We ran HSE06 on a S-on-O substitution in ordered Hf0.5Zr0.5O2 (space group Pc) (polar orthorhombic phase, Hf and Zr in alternate (001) planes, charge +1, spin 1/2, on the O site with 2 Hf and 1 Zr at a mean 2.11 Å, about C1 symmetry, nucleus: O with 2 Hf at 2.07 to 2.20 Å and 1 Zr at 2.17 Å, 2.6 Å from the atom with the most spin) (remark: this charge is never the stable one; the sign means little, as η is near 1) and found that its quadrupole coupling eQVzz/h of ¹⁷O is -1.05 MHz and its field-gradient asymmetry η is 0.99.
We ran r2SCAN on r2SCAN+rVV10 geometries on a C atom (bonded to 2 H, C and S) of intact adsorbed BuSH on clean (110) surface of tungsten (coverage = 0.88/nm2) (remark: at best metastable, as a reacted form is lower) and found that its Bader charge of C (ground state) is -0.17 e, its Bader charge of C (with the core hole, counting its charge) is -1.08 e and its adsorbate's gain of Bader electrons with the core hole (which overstates the charge transfer) is 0.69.
When the first transition state in the aqueous cleavage of the Si-N bond of Si(NHSiH3)2(NH2)-NHSiH3 (a cluster model of silicon nitride) by H2F3⁻ (3 further explicit waters, etchant at 1 mol/L, associative path; at this point: Si-F forms) is calculated with ωB97M-V/SMD//B3LYP-D4, the Si-N Wiberg bond order (bond to the leaving group) is 0.74, the intrinsic atomic orbital charge on the central Si is 1.75 e, the intrinsic atomic orbital charge on the leaving N is -1.19 e and the Si-F Wiberg bond order (forming bond) is 0.13.
We ran ωB97M-V/C-PCM//B3LYP-D4 on aqueous-phase scission of the gallium–phosphorus bond in Ga(OH)2(H2O)-PH2 (a molecular model for GaP) by H3PO4 (6 added explicit waters, c(etchant) = 1 mol/L, via initial addition of the new group to the metal) (remark: this method missed its lab check; includes the metal's uptake of water; the metal may hold too few waters) and found that its Gibbs energy of the reactant complex relative to the separated reactants (25 °C) is -23.5 kJ/mol, its Gibbs energy of the first transition state relative to the separated reactants (Ga-O forms, 25 °C) is 2.1 kJ/mol, its Gibbs energy of the first intermediate relative to the separated reactants (with the bond whole and a new group other than water on the metal, 25 °C) is -42.1 kJ/mol, its Gibbs energy of the second transition state relative to the separated reactants (H transfer, 25 °C) is 32.0 kJ/mol, its Gibbs energy of the second intermediate relative to the separated reactants (with the bond whole and a new group other than water on the metal, 25 °C) is -29.5 kJ/mol and its Gibbs energy of the product complex relative to the separated reactants (25 °C) is -42.6 kJ/mol.
When the reaction Mo(CH2CHCH2)Cp(CO)2* → Mo(CH2CHCH)Cp(CO)2* + H* on Mo(110) precovered with 9.1 NH per nm² (surface cell area 1.75 nm²) is calculated with harmonic transition-state theory on RPBE//rev-vdW-DF2 (remark: the layer has a lower arrangement that the search missed; the layer rearranges into a higher form than its reference, and a lower one may exist; may be too fast, as any rise to the separated fragments isn't counted; the reactant is unbound in this method, so this means little), the log10 of the forward rate constant in s⁻¹ (200 °C) is 2.4, the log10 of the forward rate constant in s⁻¹ (300 °C) is 4.3 and the log10 of the forward rate constant in s⁻¹ (400 °C) is 5.6.
We ran PBE0-D3(BJ)/SMD//B3LYP-D4 on acidic Al–N hydrolysis (cluster: Al(NH2)2(NH3)-NHAl(NH2)2(NH3), model for: AlN, etchant: aq. H3O⁺) (3 more waters included explicitly, 1 mol dm⁻³ etchant, proceeds by hydrolysis) (remark: this method missed its lab check; includes the metal's uptake of water; the metal may hold too few waters; forms with a further bridge, which can be much lower, were left out) and found that its Gibbs energy of the reactant complex relative to the separated reactants (25 °C) is -347.0 kJ/mol, its Gibbs energy of the transition state relative to the separated reactants (Al-N breaks, 25 °C) is -294.5 kJ/mol and its Gibbs energy of the product complex relative to the separated reactants (25 °C) is -349.7 kJ/mol.
When the band of the rock of CH3 bonded to N (the 4th highest in wavenumber of 4 such; 3 modes per cell) at the reacting site after the step Hf-O-H* + SiH(NMe2)3 → Hf-O-SiH(NMe2)2* + HNMe2 (earlier: HfCl4 binds at O-H and loses Cl as HCl, then H2O replaces the grafted group's Cl with OH, releasing HCl (three times)) on (101)-oriented alpha-cristobalite SiO2 with 4.9 Q3 Si-OH surface sites per nm² (cell area 1.6 nm²) is calculated with r2SCAN+rVV10 (remark: such values missed their lab check in r2SCAN+rVV10; the product may have lower forms), the harmonic wavenumber (intensity-weighted mean) is 1099 cm-1 and the harmonic wavenumber with D in place of H is 847 cm-1.
When Ti on one Si site 0.3 Å below the Si-terminated C49-TiSi2(021) surface (axes a < c < b) is calculated with r2SCAN+rVV10 on rescaled rev-vdW-DF2 geometries (remark: the same calculation in rev-vdW-DF2 missed its lab check on pure metals; the real surface would probably be partly covered by its own adatoms), the substitution energy (Ti taken from solid Ti, Si returned to solid Si) is 0.67 eV and the segregation energy (from the like site 5.1 Å deep, negative if this site is favored) is -0.60 eV.
We ran rev-vdW-DF2 on an ordered monolayer of the carboxylic acid C5H10O2 (R-COOH → RCOO* + H*, R = butyl, H* on a surface anion) on bare TiO2(110) in the rutile structure (surface density 5.23 molecules per nm², 2 in each cell) (remark: this kind of calculation missed its lab check; sensitive to the slab's thickness; such tilts were far too large; not every molecule is bonded to the surface; protons moved, so the layer isn't quite the equation's product) and found that its mean tilt of the tails from the surface normal is 33.5 degrees.
When Ba,W co-doped antipolar orthorhombic Pbca Hf0.5Zr0.5O2 with 3.12% Ba and 3.12% W on the cation sites (no applied stress, one SQS realization with cell contents Hf15Zr15BaWO64) is calculated with PBEsol (remark: not checked against measurements), the shortest edge of the pseudocubic cell is 5.027 Å, the middle edge of the pseudocubic cell is 5.081 Å and the longest edge of the pseudocubic cell is 5.246 Å.
When SiClI2* → SiI2* + Cl* on the Mo/Si-terminated (110) surface of tetragonal MoSi2 is calculated with rev-vdW-DF2, the Cl-Si distance in the transition state (breaking bond) is 3.02 Å, the magnitude of the transition state's imaginary frequency (rigid slab) is 46 cm-1, the net Bader charge on the adsorbate in the transition state is -0.68 e and the zero-point correction to the forward barrier is -0.01 eV.
When a free-standing (001) film of 6 cation layers cut from monoclinic (P21/c) ZrO2 (2×1 cell, bare, doped with 1 Ba for Zr and 1 O vacancy per 54 Å² cell, dopants in the second cation layer) is calculated with r2SCAN+rVV10 (remark: not checked against measurements; includes a lasting rearrangement of the host), the mean change on doping in the bond vectors of cation layer 1 (counted from the face near the dopants) is 0.72 Å, the mean change on doping in the bond vectors of cation layer 2 (counted from the face near the dopants) is 0.52 Å, the mean change on doping in the bond vectors of cation layer 3 (counted from the face near the dopants) is 0.12 Å, the mean change on doping in the bond vectors of cation layer 4 (counted from the face near the dopants) is 0.05 Å, the mean change on doping in the bond vectors of cation layer 5 (counted from the face near the dopants) is 0.02 Å and the mean change on doping in the bond vectors of cation layer 6 (counted from the face near the dopants) is 0.02 Å.
We ran HSE06 on the Ti-Zr pair (Ti_Hf–Zr_Hf) in hafnium dioxide (space group Pca21) (charge -2, spin 1, about C1 symmetry, nucleus: Hf with 7 O at 2.06 to 2.28 Å, 3.51 Å from the atom with the most spin) (remark: the electron may be partly the host's own) and found that its net spin on the atom (in its Voronoi cell) is 0.003 electrons and its net d spin on the atom (in its PAW sphere) is 0.002 electrons.
When an O atom (neighbours Ga at 1.84 Å (which has 4 O), Ga at 1.85 Å (3 O), Zn at 1.97 Å (4 O); 3.22 Å from the defect) at an O vacancy holding one H (charge 0; as H on metal; the missing O was bonded to 2 Ga and 1 Zn; nearest metals Ga at 1.8 Å, Ga at 1.9 Å, Zn at 2.1 Å, Zn at 3.5 Å and In at 3.7 Å) in a-InGaZnO (In:Ga:Zn = 1:4:1) is calculated with HSE06 on r2SCAN geometries (remark: not checked against measurements; a learned potential made the glass; it may ionize in a larger cell; this form is never the stable one in HSE06), the isotropic ¹⁷O hyperfine coupling is -66.3 MHz, the principal ¹⁷O hyperfine value (smallest in size) is -53.7 MHz, the principal ¹⁷O hyperfine value (middle in size) is -54.4 MHz and the principal ¹⁷O hyperfine value (largest in size) is -90.8 MHz.
We ran B3LYP-D4/C-PCM on the second intermediate in the aqueous cleavage of the Si-O bond of Si(OH)2-O in the ring Si(OH)2O(SiH2O)4 (a cluster model of SiO2) by two HF (3 further explicit waters, etchant at 1 mol/L, its parts already together, associative path; at this point: adduct) and found that its Si-O distance (bond to the leaving group) is 1.870 Å, its Si-F distance (new bond) is 1.702 Å and its angle between the new bond and the bond to the leaving group is 179 degrees.
When aqueous-phase scission of the germanium–oxygen bond in Ge(OH)-OGeOH (a molecular model for GeO) by HF (3 extra explicit H2O, [etchant] = 1 M, associative pathway) is calculated with r2SCAN-D4/SMD//B3LYP-D4 (remark: this method missed its lab check), the Gibbs energy of the reactant complex relative to the separated reactants (25 °C) is 16.3 kJ/mol, the Gibbs energy of the first intermediate relative to the separated reactants (adduct, 25 °C) is -38.3 kJ/mol, the Gibbs energy of the second transition state relative to the separated reactants (2 H transfers, 25 °C) is -27.0 kJ/mol, the Gibbs energy of the second intermediate relative to the separated reactants (adduct, 25 °C) is -36.0 kJ/mol, the Gibbs energy of the third transition state relative to the separated reactants (H transfer, 25 °C) is -33.6 kJ/mol and the Gibbs energy of the third intermediate relative to the separated reactants (adduct, 25 °C) is -27.5 kJ/mol.